{"formula": "Ba2HFI2", "sg": "P-4m2", "xc": "optB88-vdW", "mean electron effective mass [electron masses]": 0.77}
{"formula": "CuSO4", "sg": "I-4", "xc": "vdW-DF-cx+U", "net magnetic moment [μB per atom]": 0.17}
{"formula": "rhombohedral Al4C3", "sg": "R-3m", "case": "+2% biaxial strain in the (10-10) plane", "xc": "HSE06", "calculated band gap [eV]": 1.92, "experiment": "unstrained Al4C3 (R-3m): band gap 2.0 eV (approximate value)"}
{"formula": "MoPtNi2", "sg": "I-4m2", "xc": "PBEsol", "resistivity times mean free path, ρλ (mean over directions) [10⁻¹⁶ Ω m²]": 9.763, "resistivity times mean free path, ρλ (in the basal plane) [10⁻¹⁶ Ω m²]": 7.795, "resistivity times mean free path, ρλ (along c) [10⁻¹⁶ Ω m²]": 19.72, "Poisson's ratio (Hill average)": 0.325, "longitudinal speed of sound in a polycrystal [km/s]": 5.610, "transverse speed of sound in a polycrystal [km/s]": 2.856}